Calculated properties

tetragonal ZrHfGe2O8 (I-4m2, #119) | HSE06+BSE | refractive index at 589 nm including excitonic effects 2.079
BaSrZn2Sn2 (P-3m1) | hybrid DFT (HSE06) | formation energy per atom -0.59 eV/atom